{"formula": "tetragonal P42/nmc HfO2 co-doped with Y on 6.25% of cation sites and F on 3.12% of anion sites", "case": "relaxed lattice parameters and positions (zero stress), one Hf30Y2O62F2 SQS, no configurational averaging", "xc": "r2SCAN+rVV10", "remark": "not checked against measurements; the tetragonal cell is distorted, and is tetragonal only on average; the cell is held, and may deform if free; the atoms moved further after the cell was relaxed, which leaves some stress", "mean optical permittivity": 4.63}
{"formula": "Si(100)-(2×1)-H phase with all dimers doubly occupied as H–Si–Si–H", "case": "band of the skeletal bend at CH bonded to two C and Ru (mixed with the antisymmetric Ru-C stretch of CH bonded to two C and Ru; 2 modes per cell) at the reacting site after the step Si-H* + RuCp2 → Si-Ru(C5H5)* + CpH, slab model with a cell area of 1.2 nm²", "xc": "r2SCAN+rVV10", "remark": "the product may have lower forms", "harmonic wavenumber of the band's lowest mode [cm-1]": 585, "harmonic wavenumber of the band's highest mode [cm-1]": 590}
{"formula": "gas-phase dissociation AlH3(NEtMe2) → AlH3 + NEtMe2", "xc": "PBE0-D3(BJ)//ωB97X-D3(BJ)", "remark": "not checked against measurements", "bond dissociation energy at 0 K [eV]": 1.35}
{"formula": "α-quartz SiO2(0001) with 9.7 geminal silanols per nm²", "case": "ordered monolayer of the aminosilane C16H34F3NSi (O-H* + R-SiMe2(NMe2) → O-SiMe2R* + HNMe2, R = 12,12,12-trifluorododecyl), 1.95 molecules per nm², 2 per cell", "xc": "rev-vdW-DF2", "remark": "this kind of calculation missed its lab check; such tilts were far too large", "mean tilt of the tails from the surface normal [degrees]": 68.5}
{"formula": "pristine W(110)", "case": "reaction HfCp(NMe2)3 → C11H22HfN3* + H* (by C-H scission; HfCp(NMe2)3 = (cyclopentadienyl)tris(dimethylamido)hafnium) at a full inhibitor layer of ethanol (bound by EtOH → C2H5O* + ½ H2; 6.7 per nm²), less one molecule per cell,, 1.48 nm² periodic slab model", "xc": "optB88-vdW//r2SCAN+rVV10", "remark": "not checked against measurements; the inhibitors move aside, over an unknown barrier; the reference layer relaxed to a lower form", "transition-state energy (relative to the separated reactants) [eV]": 1.52, "shift of the transition-state energy by the inhibitor (inhibited less uninhibited surface, each at its best site) [eV]": 4.04}
{"formula": "F⁻ production by DEA to gas-phase BF(OH) with B(OH) as the neutral fragment", "xc": "B2GP-PLYP-D3(BJ)//ωB97X-D3(BJ)", "remark": "not checked against measurements", "thermochemical threshold energy at 0 K [eV]": 1.78}
{"formula": "Ca–Ru pair (neutral atoms, isolated)", "case": "lowest potential curve found, separated-atom asymptote set to zero", "xc": "scalar-relativistic CCSD(T)", "remark": "not checked against measurements; less sure, as one determinant describes the pair poorly", "interaction energy (2 Å apart) [eV]": -0.320}
{"formula": "gas-phase ligand exchange MoH2Cp2 + SiH3N(CH3)2 → MoH(N(CH3)2)Cp2 + SiH4", "xc": "ωB97X-D3(BJ)", "reaction entropy at 298 K and 1 bar [J/(mol K)]": -31.8, "zero-point contribution to the reaction enthalpy [kJ/mol]": -5.1}
{"formula": "pristine (111) face of Cu2O", "case": "ordered monolayer of the phosphonic acid C12H11O3P (R-PO(OH)2 → RPO3H* + H*, R = biphenyl-4-yl, H* on a surface anion)", "xc": "rev-vdW-DF2", "remark": "this kind of calculation missed its lab check; a non-stoichiometric surface may be more stable; at one density or more, not every molecule is bonded to the surface; at one density or more, protons moved, so the layer isn't quite the equation's product; at one density or more, includes a rearrangement of the surface", "packing density with the lowest energy per molecule (out of 3.23 and 4.84) [molecules/nm²]": 3.23}
{"formula": "gas-phase dissociative ionization e⁻ + Cp → C5H4 (SMILES [C]1C=CC=C1) + H⁺ + 2 e⁻", "case": "parent molecule: cyclopentadienyl radical", "xc": "PBE0-D3(BJ)//ωB97X-D3(BJ)", "remark": "not checked against measurements", "thermochemical threshold energy at 0 K [eV]": 18.34}
{"formula": "amorphous Al2O3 with 7.2 OH per nm²", "case": "full inhibitor layer of phenol (bound by phenol + OH* → C6H5O* + H2O), 1.11 nm² cell, 3.6 molecules per nm²", "xc": "r2SCAN+rVV10", "remark": "one patch of a glass that a learned potential made; the slab has a lower form", "highest occupied level of the slab (relative to vacuum) [eV]": -5.43, "lowest unoccupied level of the slab (relative to vacuum) [eV]": -2.48}
{"formula": "HfO2 with the monoclinic P21/c structure, N incorporated on 3.12% of anion sites, O-site vacancies (1.56%) providing charge compensation", "case": "Hf32O61N2 supercell in its lowest-energy orientation, clamped to the +2% biaxially strained (111) plane of the polar phase", "xc": "r²SCAN", "remark": "not checked against measurements", "mean static permittivity (at fixed strain)": 18.6, "static permittivity normal to the film (at fixed strain, with its long axis at about 55° to the film's normal, its twofold axis at about 55° to the film's normal and the normal within its obtuse angle)": 19.2, "mean optical permittivity": 4.74, "lowest principal static permittivity (at fixed strain)": 15.5, "middle principal static permittivity (at fixed strain)": 19.6, "highest principal static permittivity (at fixed strain)": 20.6}
{"formula": "one Zn atom on free-standing monolayer GaSe with one Se vacancy in the upper face", "case": "where it lands from above", "xc": "r2SCAN+rVV10", "Bader charge of Zn [e]": 0.01, "Hirshfeld moment of Zn [μB]": 0.00, "net spin moment [μB]": 0, "shortest Zn-Ga distance [Å]": 3.73}
{"formula": "Ir(111) surface with a 1/4 ML (2×2) oxygen overlayer in fcc hollow sites", "case": "Si atom (in Cl2Si; bonded to 2 Cl, and to O and Ir of the surface) of reacted SiHCl3 (split into Cl2Si (on Ir and O), H (on O) and Cl (on Ir)), coverage 0.98 × 10¹⁴ cm⁻²", "xc": "r2SCAN+rVV10", "remark": "other products may be lower", "shortest bond length Si-Cl [Å]": 2.04, "longest bond length Si-Cl [Å]": 2.15, "bond length Si-O (to the surface) [Å]": 1.70, "bond length Si-Ir (to the surface) [Å]": 2.29, "height above the adsorbate-free surface's top heavy atom [Å]": 0.9}
{"formula": "CaNi4Sn2", "sg": "I4/mcm", "case": "r2SCAN structure", "xc": "LAK + Boltzmann transport with a constant mean free path", "remark": "the same calculation in r2SCAN missed its lab check; so anisotropic that a polycrystal's value can lie far from the mean", "apparent carrier density from the size of the mean Hall coefficient at 295 K [×10²² cm⁻³]": 2.14, "Hall mobility at 295 K per nm of mean free path [cm²/(V s)]": 1.77}
{"formula": "amorphous oxide with a metal composition of In:Ga:Zn = 2:1:3", "case": "O atom (bonded to 1 In, 1 Ga and 1 Zn; 3.29 Å from the defect) at interstitial H (charge -1; as a hydroxyl; nearest metals Ga at 2.4 Å, Zn at 2.5 Å, Zn at 2.5 Å, In at 2.5 Å and Zn at 2.6 Å)", "xc": "HSE06 on r2SCAN geometries", "remark": "such values missed their lab check; a learned potential made the glass; it may ionize in a larger cell; metals trap two of the electrons, and in HSE06 such forms are almost never as stable as charge +1; includes a lasting rearrangement of the glass", "quadrupole coupling C_Q of ¹⁷O [MHz]": 4.33}
{"formula": "gaseous MoCpCl(CO)2", "case": "name: dicarbonylchloro(cyclopentadienyl)molybdenum", "xc": "B2GP-PLYP-D3(BJ)//ωB97X-D3(BJ)", "remark": "a ground state's spin is unsure", "electronic energy of the triplet relative to the singlet [eV]": 0.27}
{"formula": "GaN(10-10), with one NH2 on each top Ga and one H on each top N", "case": "surface N atom (bonded to 2 H and Ga; accepting 2 H bonds from N, donating an H bond to N; level with the surface's top heavy atom; one of 6 alike)", "xc": "r2SCAN ΔSCF on r2SCAN+rVV10 geometries", "remark": "its lab check passed, but had no case like this", "core-level N 1s binding energy (from the vacuum level, calibrated to one measured line) [eV]": 401.96, "core-level N 1s binding-energy shift (relative to the substrate's own line) [eV]": 0.88, "initial-state part of the N 1s shift (relative to the substrate's own line) [eV]": -0.54, "final-state (screening) part of the N 1s shift (relative to the substrate's own line) [eV]": 1.42}
{"formula": "MFM capacitor at 0 V (ferroelectric: tetragonal P4mm PbZr0.5Ti0.5O3 (001), both electrodes: Pt (001))", "case": "17 cation planes thick, ending in PbO, ordered alloy, fcc Pt strained to fit the film, abrupt single-domain model", "xc": "PBEsol with a finer k-mesh on r2SCAN+rVV10 geometries", "remark": "the same calculation in r2SCAN+rVV10 missed its lab check; includes any change in the interface's bonding", "change in the electron barrier on polarization switching (pointing away from the electrode minus toward it) [eV]": 0.41}
{"formula": "beta-Si3N4", "sg": "P63/m", "case": "Ge on N's site, in its lowest form at each charge", "xc": "DD-r2SCAN", "remark": "not checked against measurements", "relaxation volume (charge +3, Fermi level at the valence band top) [Å³]": 3.7, "relaxation volume (charge +3, Fermi level at the conduction band bottom) [Å³]": 10.5, "slope of the formation energy with tensile biaxial strain in the (001) plane (charge +3, Fermi level at the valence band top) [meV/%]": -328, "slope of the formation energy with tensile strain under uniaxial stress along [100] (charge +3, Fermi level at the valence band top, minimum over orientations) [meV/%]": -149, "slope of the formation energy with tensile strain under uniaxial stress along [100] (charge +3, Fermi level at the valence band top, maximum over orientations) [meV/%]": -29}
{"formula": "Sc solute at the Σ5(310)[001] STGB in fcc Cu", "case": "substitutional at the most open Cu site, one solute per 0.81 nm²", "xc": "r²SCAN", "remark": "this method missed its lab check", "segregation energy from a substitutional site in bulk Cu (negative if bound) [eV]": -1.44}
{"formula": "OH⁻-induced splitting of SiF3-OSi(OH)F2 (SiO2 model cluster) at its Si–O bond under aqueous conditions", "case": "microsolvated by 3 extra waters, 1 mol/L etchant, associative route", "xc": "ωB97M-V/SMD//B3LYP-D4", "remark": "this method missed its lab check", "electronic energy of the fourth transition state relative to the separated reactants (Si-O breaks and 3 H transfers) [kJ/mol]": -123.8, "electronic energy of the product complex relative to the separated reactants [kJ/mol]": -180.3}
{"formula": "a 5-layer stack of BN in Ab Bc Ab Ba Ac stacking", "case": "sites lettered from the bottom, anions in capitals", "xc": "rev-vdW-DF2 with spin-orbit coupling", "remark": "not checked against measurements", "valence band maximum relative to the vacuum above (at K) [eV]": -5.904, "share of the valence band maximum on layer 1 from the bottom [%]": 98, "share of the valence band maximum on layer 2 from the bottom [%]": 0.00, "share of the valence band maximum on layer 3 from the bottom [%]": 1, "share of the valence band maximum on layer 4 from the bottom [%]": 0.00, "share of the valence band maximum on layer 5 from the bottom [%]": 0.00}
{"formula": "La3Ru8B6", "sg": "Fmmm", "case": "r2SCAN structure, axes a < b < c", "xc": "r2SCAN + spin-orbit coupling + Boltzmann transport with a constant mean free path", "remark": "not checked against measurements", "transverse orbital magnetoresistance Δρ/ρ (averaged over three axes, with field times mean free path at 100 T nm) [%]": 3.1, "transverse orbital magnetoresistance Δρ/ρ (averaged over three axes, with field times mean free path at 1000 T nm) [%]": 63, "longitudinal orbital magnetoresistance Δρ/ρ (averaged over three axes, with field times mean free path at 100 T nm) [%]": 1.1, "longitudinal orbital magnetoresistance Δρ/ρ (averaged over three axes, with field times mean free path at 1000 T nm) [%]": 16}
{"formula": "gaseous CH2", "case": "name: methylene", "xc": "ωB97M-V//ωB97X-D3(BJ)", "change in the cation's energy on relaxing from the neutral's geometry [eV]": -0.02, "change in the anion's energy on relaxing from the neutral's geometry [eV]": -0.44}
{"formula": "the aqueous cleavage of the Ga-P bond of Ga(OH)2(H2O)-PH2 (a cluster model of GaP) by water", "case": "4 further explicit waters, in pure water, hydrolysis", "xc": "LC-ωPBE-D3(BJ)/SMD//B3LYP-D4", "remark": "this method missed its lab check; the metal has fewer neighbors than in many solids, so may react far more easily than its film; the metal may hold too few waters; ωB97M-V's barriers on metals are below measured ones", "Gibbs energy barrier at 25 °C (largest rise from the reactants or any minimum reached first) [kJ/mol]": 60.3, "log10 of the Eyring rate per bond in s⁻¹ (25 °C, in pure water)": 2.2}
{"formula": "the reaction cyclo[CH(SiI2)CHCHCHCH]* → cyclo[CH(SiI)CHCHCHCH]* + I* on Si-terminated NbSi2(10-12)", "xc": "harmonic transition-state theory on RPBE//rev-vdW-DF2", "log10 of the backward rate constant in s⁻¹ (300 °C, per site at unit coverages)": 7.1}
{"formula": "dissociation of adsorbed CH2CHCHC into adsorbed CHCHCHC and H on Ru(0001)", "xc": "r2SCAN+rVV10//rev-vdW-DF2", "remark": "the same calculation in rev-vdW-DF2 missed its lab check", "activation barrier from the adsorbed reactant [eV]": 0.24}
{"formula": "an isolated pair of neutral Li and Ga atoms", "case": "lowest electronic state found, classical scattering by the repulsive part of the potential, by centre-of-mass energy", "xc": "scalar-relativistic MP2", "remark": "not checked against measurements", "momentum-transfer cross section (at 100 eV) [Å²]": 1.63, "momentum-transfer cross section (at 300 eV) [Å²]": 0.823, "momentum-transfer cross section (at 1000 eV) [Å²]": 0.324, "momentum-transfer cross section (at 3000 eV) [Å²]": 0.124}
{"formula": "Ir3Si", "sg": "I4/mcm", "case": "r2SCAN structure", "xc": "r²SCAN", "mean Fermi velocity [×10⁵ m/s]": 2.61}
{"formula": "single-atom W on a free-standing graphene monolayer with a 4-atom vacancy (central C + 3 first neighbours)", "xc": "HSE06+rVV10 on r2SCAN+rVV10 geometries", "remark": "the same calculation in r2SCAN+rVV10 missed its lab check", "binding energy (at its deepest site, against the free atom, positive if bound) [eV]": 6.69, "energy relative to an adatom on the pristine sheet (at its deepest site) [eV]": -6.14}
{"formula": "C", "sg": "Fd-3m", "case": "Cr on C's site", "xc": "HSE", "remark": "this charge state isn't settled", "distance from the Cr atom to its nearest neighbour, C (charge 0) [Å]": 1.77, "displacement of the Cr atom from the lattice site (charge 0) [Å]": 0.03, "distance from the Cr atom to its nearest neighbour, C (charge -1) [Å]": 1.77, "displacement of the Cr atom from the lattice site (charge -1) [Å]": 0.02}